Calculated properties

Task: estimate the rev-vdW-DF2 result for CCCCC* → CCC* + C2* on Rh(211).
Answer: C–C distance at the transition state (breaking bond) 1.95 Å, imaginary frequency of the transition state (magnitude, rigid slab) 379 1/cm, net Bader charge of the adsorbate at the transition state -1.23 e and zero-point energy contribution to the forward activation barrier -0.05 eV

Q: What does rev-vdW-DF2 give for the reaction C2* → 2 C* on Si-terminated hexagonal MoSi2(10-11) (remark: the surface itself rearranges; a lower path, on which other bonds change too, may exist)?
A: The C–C distance at the transition state (breaking bond) is 2.28 Å, the imaginary frequency of the transition state (magnitude, rigid slab) is 308 1/cm, the net Bader charge of the adsorbate at the transition state is -3.25 e and the zero-point energy contribution to the forward activation barrier is -0.09 eV.

Q: What does rev-vdW-DF2 give for the reaction star-C4* → CCC* + C* on Si-terminated MnP-type RhSi(011) (axes b < a < c) (star-C4: three bare carbon atoms around a fourth)?
A: The C–C distance at the transition state (breaking bond) is 2.03 Å, the imaginary frequency of the transition state (magnitude, rigid slab) is 468 1/cm, the net Bader charge of the adsorbate at the transition state is -3.01 e and the zero-point energy contribution to the forward activation barrier is -0.06 eV.

Q: What does rev-vdW-DF2 give for the reaction CHCCHCC* → CHCC* + CHC* on Al/Ir-terminated IrAl(110)?
A: The C–C distance at the transition state (breaking bond) is 2.24 Å, the imaginary frequency of the transition state (magnitude, rigid slab) is 331 1/cm, the net Bader charge of the adsorbate at the transition state is -1.86 e and the zero-point energy contribution to the forward activation barrier is -0.09 eV.

Task: estimate the rev-vdW-DF2 result for the reaction C2* → 2 C* on Mo(110) precovered with 10.7 O per nm² (in-plane cell area 1.12 nm²) (remark: the layer has a lower arrangement that the search missed; the layer rearranges into a higher form than its reference, and a lower one may exist).
Answer: C–C distance at the transition state (breaking bond) 1.96 Å, imaginary frequency of the transition state (magnitude, rigid slab) 303 1/cm, net Bader charge of the adsorbate at the transition state -1.97 e and zero-point energy contribution to the forward activation barrier -0.06 eV

Task: estimate the rev-vdW-DF2 result for ring opening of adsorbed cyclo[CCCHCHCHCH] to CCHCHCHCHC* on Ru(101̄1).
Answer: C–C distance at the transition state (breaking bond) 1.86 Å, imaginary frequency of the transition state (magnitude, rigid slab) 483 1/cm, net Bader charge of the adsorbate at the transition state -0.96 e and zero-point energy contribution to the forward activation barrier -0.10 eV

Task: estimate the rev-vdW-DF2 result for the reaction CH3C(O)CHC(O)O* → CH3C(CH)O* + CO2* on Cu(111).
Answer: C–C distance at the transition state (breaking bond) 2.09 Å, imaginary frequency of the transition state (magnitude, rigid slab) 275 1/cm, net Bader charge of the adsorbate at the transition state -1.05 e and zero-point energy contribution to the forward activation barrier -0.07 eV

Q: What does rev-vdW-DF2 give for the reaction cyclo[C(CCH3)CCHCHCH]* → cyclo[CCCHCHCH]* + CH3C* on Si-terminated CoSi2(111)?
A: The C–C distance at the transition state (breaking bond) is 2.37 Å, the imaginary frequency of the transition state (magnitude, rigid slab) is 245 1/cm, the net Bader charge of the adsorbate at the transition state is -2.25 e and the zero-point energy contribution to the forward activation barrier is -0.08 eV.

Q: What does rev-vdW-DF2 give for CCHCCHC* dissociation into CCHC* + CHC* on the silicon-terminated (210) surface of TiSi (b < c < a setting) (remark: the barrier may be too low, as DFT didn't follow the whole path)?
A: The C–C distance at the transition state (breaking bond) is 2.22 Å, the imaginary frequency of the transition state (magnitude, rigid slab) is 155 1/cm, the net Bader charge of the adsorbate at the transition state is -3.47 e and the zero-point energy contribution to the forward activation barrier is -0.08 eV.

Q: What does rev-vdW-DF2 give for the reaction C2* → 2 C* on Si-terminated C49-TiSi2(021) (axes a < c < b)?
A: The C–C distance at the transition state (breaking bond) is 1.94 Å, the imaginary frequency of the transition state (magnitude, rigid slab) is 336 1/cm, the net Bader charge of the adsorbate at the transition state is -3.62 e and the zero-point energy contribution to the forward activation barrier is -0.06 eV.

Q: What does rev-vdW-DF2 give for CCHCH(C)O* → CCHO* + CHC* on Ir(211)?
A: The C–C distance at the transition state (breaking bond) is 2.00 Å, the imaginary frequency of the transition state (magnitude, rigid slab) is 518 1/cm, the net Bader charge of the adsorbate at the transition state is -1.07 e and the zero-point energy contribution to the forward activation barrier is -0.10 eV.

Task: estimate the rev-vdW-DF2 result for CHCHCH* → C₂H₂* + CH* on Ni(111) (remark: the saddle has no imaginary mode on a rigid slab; the barrier may be too low, as DFT didn't follow the whole path).
Answer: C–C distance at the transition state (breaking bond) 1.98 Å, net Bader charge of the adsorbate at the transition state -0.85 e and zero-point energy contribution to the forward activation barrier -0.06 eV

Q: What does rev-vdW-DF2 give for ring opening of adsorbed cyclo[C(C)CCHCHCH] to adsorbed CCHCHCHCC on the mixed Al/Ni-terminated NiAl(110) surface?
A: The C–C distance at the transition state (breaking bond) is 2.24 Å, the imaginary frequency of the transition state (magnitude, rigid slab) is 100 1/cm, the net Bader charge of the adsorbate at the transition state is -2.37 e and the zero-point energy contribution to the forward activation barrier is -0.06 eV.

Q: What does rev-vdW-DF2 give for the surface reaction C₂H₆* → 2 CH₃* over the Si-terminated (112) plane of tetragonal WSi₂?
A: The C–C distance at the transition state (breaking bond) is 2.22 Å, the imaginary frequency of the transition state (magnitude, rigid slab) is 754 1/cm, the net Bader charge of the adsorbate at the transition state is -0.21 e and the zero-point energy contribution to the forward activation barrier is -0.13 eV.

Task: estimate the rev-vdW-DF2 result for the reaction cyclo[CCHCHCHCH]* → CHCHCHCHC* on Ni/Si-terminated NiSi(010) (axes b < a < c).
Answer: C–C distance at the transition state (breaking bond) 2.04 Å, imaginary frequency of the transition state (magnitude, rigid slab) 362 1/cm, net Bader charge of the adsorbate at the transition state -2.15 e and zero-point energy contribution to the forward activation barrier -0.08 eV

Task: estimate the rev-vdW-DF2 result for the reaction star-C4* → CCC* + C* on Ni-terminated δ-Ni2Si(100) (axes b < a < c) (star-C4: three bare carbon atoms around a fourth).
Answer: C–C distance at the transition state (breaking bond) 2.29 Å, imaginary frequency of the transition state (magnitude, rigid slab) 427 1/cm, net Bader charge of the adsorbate at the transition state -3.01 e and zero-point energy contribution to the forward activation barrier -0.06 eV

Task: estimate the rev-vdW-DF2 result for the dissociation of adsorbed C2 into 2 C adatoms on Si-terminated NbSi₂(101̄2) (remark: the saddle has no imaginary mode on a rigid slab).
Answer: C–C distance at the transition state (breaking bond) 2.41 Å, net Bader charge of the adsorbate at the transition state -3.43 e and zero-point energy contribution to the forward activation barrier -0.05 eV